{"formula": "interstitial Ti inside the layer in free-standing monolayer 2H-WS2", "xc": "rev-vdW-DF2", "lowest-energy charge state for a mid-gap Fermi level [e]": 0.00}
{"formula": "niobium atom replacing tungsten next to a missing selenium atom in a free-standing 2H-WSe2 monolayer", "xc": "dielectric-dependent range-separated hybrid r2SCAN", "remark": "a charge is only barely stable", "lowest-energy charge state for a mid-gap Fermi level [e]": -1, "stable charge state, max. [e]": 1, "smallest stable q (signed) [e]": -1}
{"formula": "Ir on Mo's site in free-standing monolayer 2H-MoSe2", "xc": "dielectric-dependent range-separated hybrid r2SCAN", "lowest-energy charge state for a mid-gap Fermi level [e]": 0.00, "stable charge state, max. [e]": 2, "smallest stable q (signed) [e]": -1}
{"formula": "O on B's site beside a vacancy of N in free-standing monolayer h-BN", "xc": "r2SCAN+rVV10", "lowest-energy charge state for a mid-gap Fermi level [e]": 0.00}
{"formula": "S-substitutional P in freestanding ML 1T-HfS2", "xc": "rev-vdW-DF2", "lowest-energy charge state for a mid-gap Fermi level [e]": -1}
{"formula": "Pb on S's site in free-standing monolayer 2H-MoS2", "xc": "r2SCAN+rVV10", "lowest-energy charge state for a mid-gap Fermi level [e]": 0.00}
{"formula": "O2_S substitutional complex in monolayer 1T-SnS2 without substrate", "xc": "r2SCAN+rVV10", "lowest-energy charge state for a mid-gap Fermi level [e]": 0.00}
{"formula": "H adsorbed on free-standing single-layer 2H-MoTe2", "xc": "rev-vdW-DF2", "lowest-energy charge state for a mid-gap Fermi level [e]": 1}
{"formula": "Ge on Ga's site in free-standing monolayer GaS", "xc": "HSE", "lowest-energy charge state for a mid-gap Fermi level [e]": 1, "stable charge state, max. [e]": 1, "smallest stable q (signed) [e]": -1}
{"formula": "C on S's site in free-standing monolayer 1T-PtS2", "xc": "rev-vdW-DF2", "lowest-energy charge state for a mid-gap Fermi level [e]": 0.00}
{"formula": "Cl on Se's site in free-standing monolayer 1T-ZrSe2", "xc": "r2SCAN+rVV10", "lowest-energy charge state for a mid-gap Fermi level [e]": 1}
{"formula": "pair of neighboring O vacancies in the same atomic plane of a freestanding SnO monolayer", "xc": "r2SCAN+rVV10", "remark": "a further charge may be stable", "lowest-energy charge state for a mid-gap Fermi level [e]": 0.00}